Simulation summary

Sr2CuO2Br in R-3m by HSE06 hybrid DFT -> theoretical direct gap Eg^dir 4.23 eV